Simulation summary

1. KP2 [P21/m], NSP calculation: r2SCAN+rVV10 enthalpy of formation -0.45 eV atom⁻¹